Computed values

[DFT (r2SCAN)] HfCu2Ga2 (I4/mmm): C_abs/V of a small sphere in water (400–700 nm) = 19 μm²/μm³, C_abs/V of a small sphere in water (700–1350 nm) = 7.1 μm²/μm³